Calculated properties

We ran r2SCAN on the N–Hf complex (N_O–Hf_Al) in rhombohedral lanthanum aluminate (R-3c) (charge +2, atom: Hf with 5 O at 2.01 to 2.03 Å and 1 N at 2.13 Å, part of the defect) and found that its net Bader charge on Hf in the ground state is 2.50 e. When Ir in place of one Ni atom in the top plane of the ferromagnetic Ni(111) surface is calculated with RPBE on rescaled rev-vdW-DF2 geometries (remark: the same calculation in rev-vdW-DF2 missed its lab check on pure metals), the E_sub (Ir from Ir(s), Ni to FM Ni(s)) is 0.01 eV and the seg. energy (ref. like site at depth 4.0 Å, negative favors this site) is -0.04 eV.